DFT results

crystal  space group  system  method  remark  0–0 transition energy for electron capture starting from charge state +1 [eV]  d_FC (electron capture, initial charge state +1) [eV]
CdCs2Se8Sn3  P2_12_12_1  Sn vacancy, site at 0.24 0.44 0.32, multiplicity 4, Wyckoff letter a  r2SCAN+rVV10 with HSE06 band edges  further charges may be stable  1.06  0.70